With r2SCANh, we obtain for sodium silver aluminum oxide (Na2AgAl3O6) [C2/m] (C2/m-type order, 56% pairs of dissimilar atoms) (remark: doubtful: it includes the strain energy of another functional's geometry) an E_rel (reference: C2/m ordering, 67% unlike pairs) of -3.465 meV/atom.

Calculations on zirconium tin platinum sulfide (Zr2SnPtS8) [C2/m] with PBE yield an E_rel (reference: C2/m ordering, 67% unlike pairs) of -0.131 meV/atom.

With PBE, we obtain for vanadium tantalum niobium carbide (VTaNbC3) [C2/m] (C2/m-type order, 56% pairs of dissimilar atoms) (remark: doubtful: it includes the strain energy of another functional's geometry) an E_rel (reference: C2/m ordering, 67% unlike pairs) of 0.344 meV/atom.

With SCAN, we obtain for Li3SbNi2O6 [C2/m] (C2/m-type order, 56% pairs of dissimilar atoms) (remark: doubtful: it includes the strain energy of another functional's geometry) an E_rel (reference: C2/m ordering, 67% unlike pairs) of 45.35 meV/atom.